First-principles data

At the r2SCAN level, Ca4Cu4Si3 in Cmcm shows a copper 3d occupation number per atom of 9.8, a Cu 3d-band center vs. EF (occupied states) of -3.67 eV, a silicon 3p occupation number per atom of 4.0 and a Si 3p-band center vs. EF (occupied states) of -2.69 eV.

According to r2SCAN, Hf2Pd2InBi in I-42d has a hafnium 5d occupation number per atom of 2.8, a band center ε_5d − E_VBM of occupied Hf states of -2.33 eV, a palladium 4d occupation number per atom of 9.1, a band center ε_4d − E_VBM of occupied Pd states of -4.11 eV, an indium 5s occupation number per atom of 1.1 and a band center ε_5s − E_VBM of occupied In states of -5.97 eV.

According to r2SCAN, Hf4Pd15Al in P4/mmm has a hafnium 5d occupation number per atom of 2.7, a Hf 5d-band center vs. EF (occupied states) of -3.47 eV, a palladium 4d occupation number per atom of 9.3, a Pd 4d-band center vs. EF (occupied states) of -3.36 eV, an aluminum 3p occupation number per atom of 1.9 and an Al 3p-band center vs. EF (occupied states) of -4.00 eV.

According to r2SCAN, WGa12Al6 in R-3 has a tungsten 5d occupation number per atom of 5.4, a W 5d-band center vs. EF (occupied states) of -2.67 eV, a gallium 4s occupation number per atom of 1.1, a Ga 4s-band center vs. EF (occupied states) of -6.19 eV, a gallium 4p occupation number per atom of 2.0 and a Ga 4p-band center vs. EF (occupied states) of -4.04 eV.

According to r2SCAN, CrCoAs2 in P-3m1 has a chromium 3d occupation number per atom of 5.0, a Cr 3d-band center vs. EF (occupied states) of -2.28 eV, a cobalt 3d occupation number per atom of 7.9, a Co 3d-band center vs. EF (occupied states) of -2.09 eV, an arsenic 4s occupation number per atom of 1.6 and an As 4s-band center vs. EF (occupied states) of -11.64 eV.

According to r2SCAN, BaTc2F11 in I4/mcm has a barium 5p occupation number per atom of 6.0, a band center ε_5p − E_VBM of occupied Ba states of -10.76 eV, a technetium 4d occupation number per atom of 4.4, a band center ε_4d − E_VBM of occupied Tc states of -3.97 eV, a fluorine 2p occupation number per atom of 5.5 and a band center ε_2p − E_VBM of occupied F states of -4.15 eV.

At the r²SCAN+rVV10 level, C10H13Br2N in Fdd2 shows a carbon 2p occupation number per atom of 2.9, a band center ε_2p − E_VBM of occupied C states of -5.68 eV, a hydrogen 1s occupation number per atom of 0.7, a band center ε_1s − E_VBM of occupied H states of -6.41 eV, a nitrogen 2p occupation number per atom of 3.5 and a band center ε_2p − E_VBM of occupied N states of -5.42 eV.

According to r2SCAN, La12Ru6Bi in Im-3 has a lanthanum 5d occupation number per atom of 2.1, a La 5d-band center vs. EF (occupied states) of -1.67 eV, a lanthanum 4f occupation number per atom of 0.2, a La 4f-band center vs. EF (occupied states) of -1.44 eV, a ruthenium 4d occupation number per atom of 7.4 and a Ru 4d-band center vs. EF (occupied states) of -1.93 eV.

At the r2SCAN level, NbVRh2 in P4/mmm shows a niobium 4d occupation number per atom of 4.2, a Nb 4d-band center vs. EF (occupied states) of -2.47 eV, a vanadium 3d occupation number per atom of 3.8, a V 3d-band center vs. EF (occupied states) of -2.40 eV, a rhodium 4d occupation number per atom of 8.2 and a Rh 4d-band center vs. EF (occupied states) of -3.30 eV.

According to r2SCAN, Ag2ZnAl3 in P4/mmm has a silver 4d occupation number per atom of 9.7, an Ag 4d-band center vs. EF (occupied states) of -5.83 eV, a zinc 3d occupation number per atom of 9.9, a Zn 3d-band center vs. EF (occupied states) of -7.88 eV, an aluminum 3p occupation number per atom of 2.5 and an Al 3p-band center vs. EF (occupied states) of -4.15 eV.

At the r²SCAN+rVV10 level, NpH2F4 in P2/m shows a neptunium 6d occupation number per atom of 1.1, a band center ε_6d − E_VBM of occupied Np states of -5.38 eV, a neptunium 5f occupation number per atom of 3.6, a band center ε_5f − E_VBM of occupied Np states of -0.92 eV, a hydrogen 1s occupation number per atom of 1.0 and a band center ε_1s − E_VBM of occupied H states of -3.06 eV.

At the r2SCAN level, Zr2Ni5Rh in Pbam shows a zirconium 4d occupation number per atom of 3.2, a Zr 4d-band center vs. EF (occupied states) of -3.01 eV, a nickel 3d occupation number per atom of 8.8, a Ni 3d-band center vs. EF (occupied states) of -1.81 eV, a rhodium 4d occupation number per atom of 8.4 and a Rh 4d-band center vs. EF (occupied states) of -2.84 eV.

According to r²SCAN+rVV10, MgZnInBr5 in C2/c has a zinc 3d occupation number per atom of 10, a band center ε_3d − E_VBM of occupied Zn states of -6.53 eV, an indium 5s occupation number per atom of 2.0, a band center ε_5s − E_VBM of occupied In states of -2.12 eV, an indium 5p occupation number per atom of 0.8 and a bromine 4p occupation number per atom of 5.6.

According to r²SCAN+U, Na2PbNpI8 in P2/m has a lead 6s occupation number per atom of 2.0, a band center ε_6s − E_VBM of occupied Pb states of -7.13 eV, a lead 6p occupation number per atom of 1.5, a neptunium 6d occupation number per atom of 2.3, a neptunium 5f occupation number per atom of 3.9 and a band center ε_5f − E_VBM of occupied Np states of -2.10 eV.

According to r2SCAN, ZnCrN2 in Pna21 has a zinc 3d occupation number per atom of 9.9, a Zn 3d-band center vs. EF (occupied states) of -7.00 eV, a chromium 3d occupation number per atom of 4.3, a Cr 3d-band center vs. EF (occupied states) of -3.52 eV, a nitrogen 2p occupation number per atom of 4.4 and a N 2p-band center vs. EF (occupied states) of -4.39 eV.

At the r²SCAN+rVV10 level, C16H10CrO6S in P2_1/m shows a chromium 3d occupation number per atom of 5.4, a band center ε_3d − E_VBM of occupied Cr states of -1.75 eV, a hydrogen 1s occupation number per atom of 0.7, a band center ε_1s − E_VBM of occupied H states of -5.64 eV, a carbon 2p occupation number per atom of 2.6 and a band center ε_2p − E_VBM of occupied C states of -5.13 eV.